At the r²SCAN level, K4Si2(OH)F11 in P212121 shows an average volume per atom of 13.8 A^3/atom.
According to r2SCAN+DMFT at 600 K with a fixed double counting, paramagnetic, CoNi in P-3m1, No. 164 (double counting: fixed, bands: r2scan, kelvin: 600) has a charge gap of the paramagnetic DMFT solution of 0.0 eV.